DFT results

Formula, Space group, Functional, Remark, Result
NbWS3Te, "Pmm2, orthorhombic", HSE06, doubtful: it includes the strain energy of another functional's geometry, ΔEf -0.83 eV per atom
PtPd3Te5Se3, "P1, triclinic", LDA, -, "near-Fermi-level density of states (DOS, window half-width ≈ 0.4 eV) 0.447 states/eV per atom"